Simulation summary

According to HSE06 on r2SCAN geometries, an O atom (bonded to 2 In, 1 Ga and 1 Zn; 3.78 Å from the defect) at interstitial H (charge -1; as H on metal; nearest metals Zn at 1.8 Å, Ga at 1.8 Å, In at 2.1 Å, In at 2.7 Å and Zn at 3.1 Å) in InGaZnO4 in the amorphous phase (remark: such values missed their lab check; a learned potential made the glass; usually not the lowest form at this charge) has a ¹⁷O quadrupolar coupling constant C_Q of -1.67 MHz.